Simulation summary

4H-SiC in P6₃mc, #186, boron–fluorine complex (B(C)–Fᵢ), 4H polytype, charge +1, spin 1/2, on the quasi-cubic site of C, about Cs symmetry, nucleus: C with 4 Si at 1.84 to 1.91 Å, 2.92 Å from the atom with the most spin
functional: DD-PBE0 on HSE06 geometries
isotropic ¹³C hyperfine coupling a: 22.9 MHz
axial ¹³C hyperfine coupling b (A∥ = a + 2b): 10.9 MHz
net spin on the atom (in its Voronoi cell): 0.100 electrons

C in Fd-3m, Mg on C's site, charge +1, spin 3/2, about Td symmetry, nucleus: C with 4 C at 1.49 to 1.55 Å, 1.49 Å from the atom with the most spin, mean of 12 alike
functional: DD-PBE0 on HSE06 geometries
isotropic ¹³C hyperfine coupling a: -4.99 MHz
axial ¹³C hyperfine coupling b (A∥ = a + 2b): 0.97 MHz
net spin on the atom (in its Voronoi cell): 0.011 electrons